compound & space group & functional & result \\
\hline
Er-124 (Ba2ErCu4O8) & - & r2SCAN & average Bader volume of Ba 22.1 Å3; average Bader volume of Er 12.1 Å3; average Bader volume of Cu 11.1 Å3; average Bader volume of O 12.4 Å3 \\
BaIr$_2$Si$_2$ & P2$_1$/c & r2SCAN & average Bader volume of Ba 25.1 Å3; average Bader volume of Ir 26.4 Å3; average Bader volume of Si 12.4 Å3 \\